DFT results

2H-tungsten diselenide (P63/mmc), N_{Se}–O_{Se}, 2H polytype, at the measured lattice, charge -1, atom: W with 1 N at 2.02 Å, 1 O at 2.09 Å and 4 Se at 2.54 to 2.55 Å, 2.0 Å from the defect / HSE06 ΔSCF on r2SCAN geometries (remark: such values missed their lab check, which had only other elements) / ΔE_B(W 4f) relative to the perfect crystal: -0.06 eV
2H-tungsten disulfide (P63/mmc), C_{S}–N_{S}, 2H polytype, at the measured lattice, charge -1, atom: W with 1 C at 2.03 Å, 1 N at 2.04 Å and 4 S at 2.38 to 2.39 Å, 2.0 Å from the defect / HSE06 ΔSCF on r2SCAN geometries (remark: such values missed their lab check, which had only other elements) / ΔE_B(W 4f) relative to the perfect crystal: -0.61 eV